Calculated properties

formula	space group	method	remark	formation energy from the elements [eV per atom]	experiment
BaCa2I6	No. 162	r²SCAN	-	-2.1	-
BaIr2Si2	No. 139	r²SCAN	-	-0.9	-
ScSe	No. 186	r²SCAN	-	-1.4	-
Be4TeO3	P-43m	r²SCAN	-	-1.5	-
6H-ZnS	No. 186	PBEsol	-	-0.8	ZnS (phase not stated): formation enthalpy = -205 kJ/mol (298 K)
TaV5Se4	No. 65	vdW-DF-C09	doubtful: it includes the strain energy of another functional's geometry	-0.5	-
Ca2GdO3	No. 164	MACE-MPA-0 (machine-learned potential)	not the ground state	-3.0	-
CsCO3	No. 167	TM	-	-1.4	-